{"formula": "monoclinic indium aluminum tin selenide (InAl2SnSe6)", "sg": "C2/c, No. 15", "xc": "r2SCAN+rVV10", "mean Bader atomic volume of indium [Å3]": 17.2, "mean Bader atomic volume of aluminum [Å3]": 6.4, "mean Bader atomic volume of tin [Å3]": 19.8, "mean Bader atomic volume of selenium [Å3]": 34.0}
{"formula": "triclinic C26H22CuN4O10", "sg": "P-1, No. 2", "xc": "r2SCAN+rVV10", "mean Bader atomic volume of nitrogen [Å3]": 9.7, "mean Bader atomic volume of hydrogen [Å3]": 5.6, "mean Bader atomic volume of copper [Å3]": 9.5, "mean Bader atomic volume of carbon [Å3]": 10.0, "mean Bader atomic volume of oxygen [Å3]": 16.2}
{"formula": "orthorhombic Cr3Rh2Ir3 intermetallic", "sg": "Immm, No. 71", "xc": "r2SCAN", "mean Bader atomic volume of chromium [Å3]": 9.5, "mean Bader atomic volume of rhodium [Å3]": 14.4, "mean Bader atomic volume of iridium [Å3]": 17.3}
{"formula": "LaNi4Zn2", "sg": "I4/mmm", "xc": "r2SCAN", "mean Bader atomic volume of lanthanum [Å3]": 18.7, "mean Bader atomic volume of nickel [Å3]": 13.6, "mean Bader atomic volume of zinc [Å3]": 12.9}
{"formula": "tetragonal manganese cobalt zinc nitride (MnCo2ZnN)", "sg": "P4/mmm, No. 123", "xc": "r2SCAN", "mean Bader atomic volume of manganese [Å3]": 10.3, "mean Bader atomic volume of cobalt [Å3]": 11.2, "mean Bader atomic volume of zinc [Å3]": 13.6, "mean Bader atomic volume of nitrogen [Å3]": 8.2}
{"formula": "monoclinic lithium barium bismuth selenide (LiBaBiSe3)", "sg": "P21/m, No. 11", "xc": "r2SCAN+rVV10", "mean Bader atomic volume of lithium [Å3]": 3.6, "mean Bader atomic volume of barium [Å3]": 28.0, "mean Bader atomic volume of bismuth [Å3]": 23.6, "mean Bader atomic volume of selenium [Å3]": 37.7}
{"formula": "trigonal lanthanum chromium titanium oxide (LaCrTiO6)", "sg": "P-31c, No. 163", "xc": "r2SCAN+U", "mean Bader atomic volume of lanthanum [Å3]": 19.0, "mean Bader atomic volume of chromium [Å3]": 6.2, "mean Bader atomic volume of titanium [Å3]": 6.7, "mean Bader atomic volume of oxygen [Å3]": 13.6}
{"formula": "orthorhombic palladium platinum copper antimonide (Pd2Pt7CuSb2)", "sg": "Cmmm, No. 65", "xc": "r2SCAN", "mean Bader atomic volume of palladium [Å3]": 15.5, "mean Bader atomic volume of platinum [Å3]": 17.3, "mean Bader atomic volume of copper [Å3]": 10.2, "mean Bader atomic volume of antimony [Å3]": 16.4}
{"formula": "monoclinic cesium lutetium copper selenide (CsLuCuSe3)", "sg": "P21/m, No. 11", "xc": "r2SCAN+rVV10", "mean Bader atomic volume of cesium [Å3]": 36.6, "mean Bader atomic volume of lutetium [Å3]": 14.3, "mean Bader atomic volume of copper [Å3]": 13.6, "mean Bader atomic volume of selenium [Å3]": 34.4}
{"formula": "K2MgPuS4", "sg": "P2/m", "xc": "r2SCAN", "mean Bader atomic volume of potassium [Å3]": 20.9, "mean Bader atomic volume of magnesium [Å3]": 6.2, "mean Bader atomic volume of plutonium [Å3]": 18.8, "mean Bader atomic volume of sulfur [Å3]": 32.8}
{"formula": "orthorhombic V3Pd13 intermetallic", "sg": "Amm2, No. 38", "xc": "r2SCAN", "mean Bader atomic volume of vanadium [Å3]": 10.2, "mean Bader atomic volume of palladium [Å3]": 15.7}
{"formula": "CaPd2Pt", "sg": "R-3m", "xc": "r2SCAN", "mean Bader atomic volume of calcium [Å3]": 13.3, "mean Bader atomic volume of palladium [Å3]": 19.2, "mean Bader atomic volume of platinum [Å3]": 21.5}
{"formula": "monoclinic La4Ir2Ag5 intermetallic", "sg": "P2/m, No. 10", "xc": "r2SCAN", "mean Bader atomic volume of lanthanum [Å3]": 22.6, "mean Bader atomic volume of iridium [Å3]": 24.8, "mean Bader atomic volume of silver [Å3]": 26.5}
{"formula": "tetragonal AgXe2F10P", "sg": "I4/mcm, No. 140", "xc": "r2SCAN+rVV10", "mean Bader atomic volume of silver [Å3]": 17.9, "mean Bader atomic volume of phosphorus [Å3]": 2.2, "mean Bader atomic volume of xenon [Å3]": 29.7, "mean Bader atomic volume of fluorine [Å3]": 13.4}
{"formula": "rhombohedral PbNa8Si6O18", "sg": "R-3m, No. 166", "xc": "r2SCAN", "mean Bader atomic volume of sodium [Å3]": 8.4, "mean Bader atomic volume of lead [Å3]": 13.3, "mean Bader atomic volume of silicon [Å3]": 2.8, "mean Bader atomic volume of oxygen [Å3]": 17.1}
{"formula": "trigonal barium indium neptunium oxide (Ba3In2NpO9)", "sg": "P-3m1, No. 164", "xc": "r2SCAN+U", "mean Bader atomic volume of barium [Å3]": 23.2, "mean Bader atomic volume of indium [Å3]": 11.1, "mean Bader atomic volume of neptunium [Å3]": 13.4, "mean Bader atomic volume of oxygen [Å3]": 13.9}
{"formula": "CsBaP3", "sg": "C2/m", "xc": "r2SCAN+rVV10", "mean Bader atomic volume of cesium [Å3]": 39.8, "mean Bader atomic volume of barium [Å3]": 28.3, "mean Bader atomic volume of phosphorus [Å3]": 30.1}
{"formula": "rhombohedral Zr2V3Rh intermetallic", "sg": "R-3m, No. 166", "xc": "r2SCAN", "mean Bader atomic volume of zirconium [Å3]": 15.2, "mean Bader atomic volume of vanadium [Å3]": 15.0, "mean Bader atomic volume of rhodium [Å3]": 23.5}
{"formula": "usovite-type V2CoCaBa2F14", "xc": "r2SCAN+U", "mean Bader atomic volume of barium [Å3]": 23.5, "mean Bader atomic volume of calcium [Å3]": 11.3, "mean Bader atomic volume of cobalt [Å3]": 9.3, "mean Bader atomic volume of vanadium [Å3]": 7.7, "mean Bader atomic volume of fluorine [Å3]": 13.6}
{"formula": "monoclinic lanthanum molybdenum nitride (LaMoN3)", "sg": "Pm, No. 6", "xc": "r2SCAN", "mean Bader atomic volume of lanthanum [Å3]": 18.4, "mean Bader atomic volume of molybdenum [Å3]": 10.0, "mean Bader atomic volume of nitrogen [Å3]": 13.0}
{"formula": "monoclinic La2RuCu3 intermetallic", "sg": "Cm, No. 8", "xc": "r2SCAN", "mean Bader atomic volume of lanthanum [Å3]": 21.8, "mean Bader atomic volume of ruthenium [Å3]": 23.0, "mean Bader atomic volume of copper [Å3]": 17.5}
{"formula": "rhombohedral magnesium platinum germanide (Mg2Pt3Ge2)", "sg": "R3m, No. 160", "xc": "r2SCAN", "mean Bader atomic volume of magnesium [Å3]": 5.4, "mean Bader atomic volume of platinum [Å3]": 23.7, "mean Bader atomic volume of germanium [Å3]": 17.2}
{"formula": "orthorhombic potassium rhodium fluoride (KRhF5)", "sg": "Imma, No. 74", "xc": "r2SCAN", "mean Bader atomic volume of potassium [Å3]": 19.4, "mean Bader atomic volume of rhodium [Å3]": 10.8, "mean Bader atomic volume of fluorine [Å3]": 15.1}
{"formula": "monoclinic calcium yttrium antimonide (CaY5Sb6)", "sg": "C2/m, No. 12", "xc": "r2SCAN+rVV10", "mean Bader atomic volume of calcium [Å3]": 14.5, "mean Bader atomic volume of yttrium [Å3]": 16.9, "mean Bader atomic volume of antimony [Å3]": 43.3}
{"formula": "monoclinic hafnium palladium arsenide (Hf3Pd4As4)", "sg": "Pm, No. 6", "xc": "r2SCAN", "mean Bader atomic volume of hafnium [Å3]": 13.8, "mean Bader atomic volume of palladium [Å3]": 18.1, "mean Bader atomic volume of arsenic [Å3]": 20.9}
{"formula": "tetragonal SrPdAl intermetallic", "sg": "P4/nmm, No. 129", "xc": "r2SCAN", "mean Bader atomic volume of strontium [Å3]": 22.7, "mean Bader atomic volume of palladium [Å3]": 39.7, "mean Bader atomic volume of aluminum [Å3]": 10.7}
{"formula": "tetragonal Zr5CoRu4 intermetallic", "sg": "P4/mmm, No. 123", "xc": "r2SCAN", "mean Bader atomic volume of zirconium [Å3]": 13.4, "mean Bader atomic volume of cobalt [Å3]": 18.4, "mean Bader atomic volume of ruthenium [Å3]": 21.7}
{"formula": "cubic potassium lead neptunium oxide (K4PbNp3O12)", "sg": "Im-3m, No. 229", "xc": "r2SCAN+U", "mean Bader atomic volume of potassium [Å3]": 19.0, "mean Bader atomic volume of lead [Å3]": 19.8, "mean Bader atomic volume of neptunium [Å3]": 14.1, "mean Bader atomic volume of oxygen [Å3]": 15.5}
{"formula": "Sc3Fe2RhGe3", "sg": "Amm2", "xc": "r2SCAN", "mean Bader atomic volume of scandium [Å3]": 10.8, "mean Bader atomic volume of iron [Å3]": 15.0, "mean Bader atomic volume of rhodium [Å3]": 20.6, "mean Bader atomic volume of germanium [Å3]": 21.1}
{"formula": "monoclinic TiTa4W intermetallic", "sg": "C2/m, No. 12", "xc": "r2SCAN", "mean Bader atomic volume of titanium [Å3]": 10.8, "mean Bader atomic volume of tantalum [Å3]": 18.2, "mean Bader atomic volume of tungsten [Å3]": 21.3}
{"formula": "tetragonal strontium bismuth telluride (Sr3BiTe4)", "sg": "I4/mmm, No. 139", "xc": "r2SCAN+rVV10", "mean Bader atomic volume of strontium [Å3]": 20.6, "mean Bader atomic volume of bismuth [Å3]": 31.9, "mean Bader atomic volume of tellurium [Å3]": 49.2}
{"formula": "orthorhombic CrFe14Zn intermetallic", "sg": "Cmmm, No. 65", "xc": "r2SCAN", "mean Bader atomic volume of chromium [Å3]": 11.4, "mean Bader atomic volume of iron [Å3]": 11.9, "mean Bader atomic volume of zinc [Å3]": 12.1}